Q: What does PBEsol give for Li5PS4Cl2 (space group Amm2, orthorhombic) (+1% equibiaxial strain in (001)) (remark: doubtful)?
A: The hole effective mass (harmonic mean over directions) is 1.466 mₑ.

Task: estimate the GLLB-SC result for ordered Sc0.5Al0.5N (space group P3m1, trigonal) (-2.4% axial strain in the [11-20] direction).
Answer: hole effective mass (harmonic mean over directions) 5.386 mₑ

Task: estimate the PBE result for Tl3AsS3 (space group R3m, rhombohedral) (at 0.5 GPa) (remark: doubtful).
Answer: hole effective mass (harmonic mean over directions) 0.478 mₑ

Task: estimate the LDA result for SnMgS2 (space group P4mm, tetragonal).
Answer: hole effective mass (harmonic mean over directions) 0.711 mₑ

Task: estimate the PBEsol result for SrAl2TiO6 (space group R32, rhombohedral).
Answer: hole effective mass (harmonic mean over directions) 1.323 mₑ

Q: What does PBE give for spinel Si3N4 (remark: doubtful)?
A: The hole effective mass (harmonic mean over directions) is 0.775 mₑ.

Q: What does PBE+D2 give for a sheet of InS (+1.6% uniaxial strain in its plane, at right angles to a shortest lattice vector) (remark: doubtful)?
A: The hole effective mass (harmonic mean over directions) is 3.591 mₑ.

Q: What does r2SCAN give for HfZrO4 (space group I41/a) (+1% uniaxial strain along [001])?
A: The hole effective mass (harmonic mean over directions) is 1.298 mₑ, the energy relative to the unstrained structure is 0.865 meV/atom and the tension-positive uniaxial stress is 2.923 GPa.

Q: What does PBE+D3(BJ) give for GeMoN2F4 (space group Amm2, orthorhombic) (remark: doubtful)?
A: The hole effective mass (harmonic mean over directions) is 2.966 mₑ.

Task: estimate the LDA result for ordered W0.5Mo0.5S2 (space group P-6m2, hexagonal) (under +3.6% shear between [1-100] and [0001]).
Answer: hole effective mass (harmonic mean over directions) 0.690 mₑ, energy relative to the unstrained structure 1.395 meV/atom and shear component of the stress tensor 0.683 GPa

Q: What does PBE give for Cs4WTeO6 (space group P3, trigonal) (under +2.25% shear between [1-100] and [11-20]) (remark: doubtful)?
A: The hole effective mass (harmonic mean over directions) is 1.284 mₑ.

Task: estimate the LDA result for spinel Zr3N4.
Answer: hole effective mass (harmonic mean over directions) 0.632 mₑ

Task: estimate the revTPSS result for HFeO2 (space group P-1, triclinic) (remark: doubtful).
Answer: hole effective mass (harmonic mean over directions) 2.567 mₑ

Task: estimate the PBE result for Nb2O5 (space group Pmmn) (+2.25% biaxial strain in the (010) plane).
Answer: hole effective mass (harmonic mean over directions) 2.116 mₑ

Q: What does LDA give for tetragonal scheelite NaO4I (+3% equibiaxial strain in (001)) (remark: doubtful)?
A: The hole effective mass (harmonic mean over directions) is 3.870 mₑ.

Q: What does PBEsol give for Sc2AlGaN4 (space group P3m1, trigonal) (-3.6% axial strain in the [1-100] direction) (remark: doubtful)?
A: The hole effective mass (harmonic mean over directions) is 0.675 mₑ.

Task: estimate the PBE+D3(BJ) result for SrMg2Sb2 (space group P-3m1, trigonal).
Answer: hole effective mass (harmonic mean over directions) 0.220 mₑ

Task: estimate the PBE result for CdZn3S3Se (space group Cm) (-0.8% biaxial strain in the (001) plane).
Answer: hole effective mass (harmonic mean over directions) 0.360 mₑ, energy relative to the unstrained structure 0.840 meV/atom and mean in-plane stress σ∥ (positive = tensile) -0.757 GPa

Q: What does PBE+D3 give for InGa3TeSe3 (space group P3m1, trigonal)?
A: The hole effective mass (harmonic mean over directions) is 0.131 mₑ.

Task: estimate the r2SCAN result for TiRuTe (space group F-43m, cubic) (+1.5% equibiaxial strain in (111)).
Answer: hole effective mass (harmonic mean over directions) 0.522 mₑ, energy relative to the unstrained structure 5.754 meV/atom and mean in-plane stress σ∥ (positive = tensile) 3.372 GPa

Q: What does PBEsol give for CsO (space group Immm, orthorhombic) (+2% axial strain in the [001] direction)?
A: The hole effective mass (harmonic mean over directions) is 1.523 mₑ, the energy relative to the unstrained structure is 1.257 meV/atom and the tension-positive uniaxial stress is 0.866 GPa.

Q: What does PBE give for Sr2LaRuO6 (space group R-3) (+1.5% biaxial strain in the (11-20) plane) (remark: doubtful)?
A: The hole effective mass (harmonic mean over directions) is 3.238 mₑ.

Q: What does PBE give for LaBiCr2O6 (space group R3) (at 5 GPa)?
A: The hole effective mass (harmonic mean over directions) is 3.589 mₑ and the maximum atom-resolved spin moment is 2.233 μ_B.

Task: estimate the LDA result for Cs2PbSnBr6 (space group Fm-3m, cubic) (+1.6% axial strain in the [001] direction).
Answer: hole effective mass (harmonic mean over directions) 0.060 mₑ, energy relative to the unstrained structure 1.867 meV/atom and tension-positive uniaxial stress 0.949 GPa